Compound, Symmetry, Method, Magnetic moment [Bohr magnetons per atom]
UOs, Pmma, r2SCAN, 0.00